First-principles data

* bare Cu2O(111), surface Cu atom (bonded to H and O, and to 2 Si of the adsorbate; 0.1 Å below the adsorbate-free surface's top heavy atom) beside reacted Si2H6 (split into SiH3 (on Cu and O) and SiH3 (on Cu)), coverage 0.81 per nm²: r²SCAN ΔSCF on r²SCAN+rVV10 geometries (remark: its lab check passed, but had no case like this; another termination may be more stable; the surface is metastable, as it has a lower form; includes a rearrangement of the slab; its calibration, in a metal, may not carry over; other products may be lower; less sure for a transition metal in a compound) Cu 2p3/2 BE (vs. E_vac of the adsorbate-free surface, one-point calibration to experiment) 938.34 eV
* uncovered (111) face of copper, surface Cu atom (bonded to 9 Cu, and to 2 C and Co of the adsorbate; 0.2 Å above the adsorbate-free surface's top heavy atom) beside intact adsorbed dicobalt hexacarbonyl tert-butylacetylene, surface concentration Γ = 0.67 nm⁻²: RPBE ΔSCF on r²SCAN+rVV10 geometries (remark: its lab check passed, but had no case like this; partly dissociated, with a bond stretched by over 18%) Cu 2p3/2 BE (vs. E_F, one-point calibration to experiment) 932.86 eV, Cu 2p3/2 CLS relative to the substrate component 0.05 eV